Computed values

trigonal CdS2Se2Zn3 in P3m1, trigonal, In substituting for Zn (site 1 of 3), In doping level: 8.33% / GGA-PBEsol / lattice parameter along the a axis 3.983 Å / cell parameter along the c axis 13.24 Å / mean dopant-site bond length (CN = 4) 2.591 Å / lattice volume change on a per-atom basis 2.872 %